Calculated properties

## zinc sulphide in No. 216
RPBE results
lattice parameter along the a axis: 5.513 Å
expt.: a = 5.42 Å (zinc blende, 300 K)

## pristine Mo(110) after an uptake of 4.8 N atoms nm⁻², recoil ejection of Mo from the surface, outward normal kick of 10.45 eV, Mo site with 10 Mo-Mo and 2 Mo-N bonds to the surface, 0.94 Å down from the uppermost atom, 0.84 nm² surface cell at 0 K, one trajectory
r²SCAN molecular dynamics results
instantaneous restoring force experienced by Mo at time 109.38 fs: 2.31 eV/Å
instantaneous restoring force experienced by Mo at time 140.26 fs: 1.08 eV/Å
instantaneous restoring force experienced by Mo at time 182.36 fs: 0.59 eV/Å
instantaneous restoring force experienced by Mo at time 241.31 fs: 0.14 eV/Å

## OH-terminated α-cristobalite SiO$_2$(101) with 4.9 single Si-OH groups per nm², band of the O-H stretch of weakly hydrogen-bonded OH bonded to Si (the higher in wavenumber of 2 such; 2 modes per cell) at the reacting site before the step O-SiMe3* + AlCl3 → O-AlCl2* + SiMe3Cl (earlier: SiMe3(NMe2) binds at O-H and loses NMe2 as HNMe2), 1.6 nm² surface cell
rev-vdW-DF2 results
remark: not checked against measurements
per-cell infrared absorption intensity for light polarized normal to the surface: 1.1 km/mol

## SiH$_3$CH$_3$(ads) → SiH$_2$CH$_3$(ads) + H(ads) on Si-terminated CoSi$_2$(111), acac-precovered at 3.4 nm⁻², 1.49 nm² cell, acac: acetylacetonate
harmonic transition-state theory on rev-vdW-DF2 results
remark: this method missed its lab check on clean surfaces' barriers; the surface itself rearranges; the layer has a lower arrangement that the search missed
200 °C forward rate constant, log10(k/s⁻¹): 0.9
300 °C forward rate constant, log10(k/s⁻¹): 2.6
400 °C forward rate constant, log10(k/s⁻¹): 3.8

## [TaO(HPO$_4$)(OH)$_3$(H$_2$O)]²⁻(aq), distorted octahedral, singlet, ligand bound by 1 phosphoryl O, protonated at phosphoryl O; ligand, in any protonation state: phosphate
ωB97M-V/SMD//B3LYP-D4 with no outer waters results
IAO charge on Ta: 1.88 e
net charge on the HPO$_4$ ligand from IAO population analysis: -1.59 e
mean partial charge per coordinated hydroxide in the intrinsic atomic orbital basis: -0.49 e
IAO charge on the oxo ligand: -0.84 e
IAO fragment charge of coordinated H2O: 0.02 e
net atomic charge of the most positive H from IAO population analysis: 0.413 e

## wet-etch reaction in which aqueous NH$_2$O⁻ breaks the Ge-Ge bond of germanium modeled as a GeH(GeH$_3$)$_2$-GeH$_3$ cluster, 3 more waters included explicitly, 1 mol dm⁻³ etchant, proceeds directly with no adduct
ωB97M-V/C-PCM//B3LYP-D4 results
remark: this method missed its lab check; ωB97M-V's barriers for Ge and SiGe are far above those from measured etch rates
Gibbs free energy of activation ΔG‡ at 25 °C for the greatest climb from the reactants or any previously reached minimum: 127.6 kJ/mol
log10 of the reaction rate per bond in 1/s from the Eyring equation at 25 °C with 1 M etchant: -9.6

## H-terminated Si(110) (apart from the reaction site), band of the rock of SiH2 bonded to Ge and Si (mixed with the rock of SiH3 bonded to Si; one mode per cell) at the reacting site after the step Si2H6(g) → Si2H5* + H* (at two bonded surface atoms (bare Ge and bare Ge)), 1.3 nm² surface cell
rev-vdW-DF2 results
remark: not checked against measurements; the product may have lower forms; less sure, as it couples to atoms that were held
per-cell infrared absorption intensity for light polarized normal to the surface: 0.5 km/mol

## amorphous indium-gallium oxide (3:1 In:Ga), In atom (bonded to 6 O; 3.28 Å from the defect) at interstitial H (charge +1; as a hydroxyl; nearest metals In at 2.6 Å, In at 2.6 Å, In at 2.6 Å, In at 2.8 Å and In at 3.2 Å)
HSE06 on r²SCAN geometries results
remark: such values missed their lab check, which had only other elements; a learned potential made the glass; includes a lasting rearrangement of the glass
¹¹⁵In nuclear quadrupole coupling constant (C_Q): 225 MHz

## CoF$_2$(110), reaction Co(hfac)* + F* + Hhfac(g) → Co(hfac)2* + HF(g) at a top Co atom (originally bonded to 5 F), 1.25 nm² supercell
RPBE//r²SCAN+rVV10 results
remark: not checked against measurements; its electronic state is in doubt
reaction energy for uptake of the ligand: 1.50 eV

## monoclinic gallium(III) oxide, Bi$_{Ga}$, Ga_oct site, q = 0
DFT (r2SCAN) results
on-site force constant of Bi along the softest direction: 14.2 eV/Å²
intermediate principal value of the onsite force-constant tensor Φ$_{ii}$ of the bismuth atom: 18.9 eV/Å²
on-site spring constant k$_{max}$ of bismuth in the direction of greatest stiffness: 21.6 eV/Å²

## protonolysis reaction WOF$_4$(g) + H$_2$O$_2$(g) → WO(OOH)F$_3$(g) + HF(g)
PW6B95-D3(BJ)//ωB97X-D3(BJ) results
remark: the same calculation in ωB97M-V missed its lab check on transition metals' reaction enthalpies
ΔH$_{rxn}$ at 298 K: 11.3 kJ/mol

## hafnium at the coincidence-lattice interface of copper (111) with the tantalum-terminated (0001) face of WC-type TaN, substitutional at the Cu site under greatest compression, 0.66 nm² per solute, 4:3 supercell matching, rotation 30°, in-plane strain in TaN of -0.6% and -0.6%
DFT (r2SCAN) results
remark: not checked against measurements; an idealized interface, with no sites tried inside the TaN
impurity segregation energy with respect to the substitutional position in bulk Cu (negative = attractive): -0.12 eV